Compound; Space group; Case; Method; Remark; Ionization potential [eV]
Bi2NiF8; -; Sn on the Bi site in a sheet, 1 out of 6; HISS; "not the ground state; doubtful"; 7.4
BaMn3As3; P63/m; (0001) surface, 6.1 Å film; GGA-PBEsol; -; 3.9
GaInSSe2; R3m, no. 160; freestanding sheet, 1 layer thick; HSEsol; doubtful; 5.2
Sn5GeSe6(0 1 0); C2/m, no. 12; 18.7 Å thick film; HSE06; -; 4.4
potassium tin tribromide (KSnBr3); Cmcm, no. 63; (1 0 0) facet, 4.3 Å thick film; HSE06; -; 5.5
InGeS3; P-31m, no. 162; freestanding sheet, 2 ML; LDA; -; 6.3
CrSeI; Pmmn; sheet, 2 layers; r2SCAN+rVV10; -; 5.8
Cr2MnO8; -; freestanding sheet; LDA; -; 8.6
PdGeS3; Cmc21, no. 36; freestanding sheet, 2 ML; HSE12; -; 6.5
TiHf3S4Se4; Cm, no. 8; freestanding sheet, 1 layer thick; r2SCAN+rVV10; -; 6.0
Eu2PI(11-20); R-3m, no. 166; 4.3 Å thick film; HSE06; -; 3.6
Cs2TeI4(1 0 1); I4/mmm, no. 139; 6.4 Å thick film; TASK; -; 5.2